First-principles data

amorphous HfO$_2$ surface bearing 6.7 OH groups per nm², reaction Ru(tmm)(CO)3 → Ru(tmm)(CO)2* + CO (Ru(tmm)(CO)3 = tricarbonyl(trimethylenemethane)ruthenium) at a full inhibitor layer of trimethoxy(propyl)silane (bound by Si(nPr)(OMe)3 + H* → SiC5H13O2* + CH4O; 2.5 per nm²), 1.19 nm² cell, gas at 10 Pa by transition-state theory on optB88-vdW//r2SCAN+rVV10 (remark: not checked against measurements; from a constrained structure, not a true saddle; one patch of a glass that a learned potential made; the final products' energy is unknown; with estimated vibrations) -> log10(net TOF / s⁻¹) at 150 °C, without competing reactions -53.6, log10(net TOF / s⁻¹) at 250 °C, without competing reactions -43.4, log10(net TOF / s⁻¹) at 350 °C, without competing reactions -36.5
amorphous Si3N4 with 4.3 NH2 and 4.3 NH per nm², reaction N-H* + HfI4 → N-HfI3* + HI at a full inhibitor layer of acetylacetone (enol) (bound by Hacac + NH2* → C5H7O2* + NH3; 3.4 per nm²), 1.16 nm² cell, gas at 10 Pa by transition-state theory on rev-vdW-DF2//r2SCAN+rVV10 (remark: not checked against measurements; from a constrained structure, not a true saddle; its edge-sharing tetrahedra may be unusually reactive; one patch of a glass that a learned potential made; other bonds change too; the final products' energy is unknown; the slab has a lower form; with estimated vibrations) -> log10(net TOF / s⁻¹) at 150 °C, without competing reactions -54.5, log10(net TOF / s⁻¹) at 250 °C, without competing reactions -44.6, log10(net TOF / s⁻¹) at 350 °C, without competing reactions -37.9
amorphous Al$_2$O$_3$ surface bearing 7.2 OH groups per nm², reaction Mo(CO)6 → Mo(CO)5* + CO at a full inhibitor layer of butyl(dimethylamino)dimethylsilane (bound by SiMe2(nBu)(NMe2) + H* → SiC6H15* + C2H7N; 2.7 per nm²), less one molecule per cell,, 1.11 nm² cell, gas at 10 Pa by transition-state theory on HSE06-D3(BJ)//r2SCAN+rVV10 (remark: not checked against measurements; one patch of a glass that a learned potential made; the reference layer relaxed to a lower form; the slab has a lower form; with estimated vibrations) -> log10(net TOF / s⁻¹) at 150 °C, without competing reactions -16.2, log10(net TOF / s⁻¹) at 250 °C, without competing reactions -13.2, log10(net TOF / s⁻¹) at 350 °C, without competing reactions -11.1
amorphous SiO$_2$ surface bearing 4.1 OH groups per nm², reaction [C2H3O2]* + Mo(PhEt)2 → [C2H3O2]Mo(PhEt)* + PhEt (Mo(PhEt)2 = bis(ethylbenzene)molybdenum) at a full inhibitor layer of acetic acid (bound by AcOH + OH* → C2H3O2* + H2O; 3.4 per nm²), 1.45 nm² cell, gas at 10 Pa by transition-state theory on rev-vdW-DF2//r2SCAN+rVV10 (remark: not checked against measurements; from a constrained structure, not a true saddle; one patch of a glass that a learned potential made; the separated products may be too high; the slab has a lower form; with estimated vibrations) -> log10(net TOF / s⁻¹) at 150 °C, without competing reactions -20.6, log10(net TOF / s⁻¹) at 250 °C, without competing reactions -17.0, log10(net TOF / s⁻¹) at 350 °C, without competing reactions -14.6